Computed values

Q: What does PBE+D3 give for zinc-blende InP (F-43m)?
A: The P-wave velocity is 4.75 km/s, the v_T is 2.57 km/s and the Debye characteristic temperature is 287 K.
When it is measured, the longitudinal speed of sound is 5.13 km/s (zincblende, 300 K), the transverse speed of sound is 3.1 km/s and the Debye temperature is 420 K (cubic, 300 K).